First-principles data

When monoclinic InSc₃N₄ in C2/c is calculated with DFT (PBEsol), the volume is 11.5 Å³/atom.